{"compound": "rearranged form of amorphous Si3N4 with F and NH", "system": "one impact of a neutral 5 eV H atom, incident along the normal, aimed at a point 0.1 Å from the highest Si atom, on a line that passes 0.69 Å from F 0.6 Å above the top and 0.10 Å from Si 0.8 Å below the top, slab at 0 K", "method": "r2SCAN molecular dynamics", "remark": "not checked against measurements; the total energy wasn't well conserved; one trajectory, not a mean; a learned potential made the glass", "kinetic energy of the reflected H [eV]": 3.37, "share of its energy that the reflected H keeps [%]": 67.4}